DFT results

Within PBEsol on rescaled r2SCAN geometries, (111) cleavage with Ge replacing Ag atoms at the fracture plane in Ag in #225 (germanium sheet concentration 3.42/nm², equivalent to 1 in every 4 primitive planar cells, neutral supercell, split at an interlayer distance of 2.37 Å) (remark: not checked against measurements) is found to have a change in the work of rigid separation from the pure host value, per germanium atom of -0.34 eV, a critical stress σ$_{c}$ for rigid cleavage, estimated at the r²SCAN peak-stress opening of 13.1 GPa and a peak traction change Δσ$_{max}$/σ$_{max}$,0 relative to the pure crystal (estimated at the r²SCAN peak opening) of -8.4 %.
Within RPBE on rescaled r2SCAN geometries, (111) cleavage with Ge replacing Rh atoms at the fracture plane in Rh in #225 (germanium sheet concentration 4.0/nm², equivalent to 1 in every 4 primitive planar cells, neutral supercell, split at an interlayer distance of 2.19 Å) (remark: not checked against measurements) is found to have a change in the work of rigid separation from the pure host value, per germanium atom of -0.72 eV, a critical stress σ$_{c}$ for rigid cleavage, estimated at the r²SCAN peak-stress opening of 26.5 GPa and a peak traction change Δσ$_{max}$/σ$_{max}$,0 relative to the pure crystal (estimated at the r²SCAN peak opening) of -11.0 %.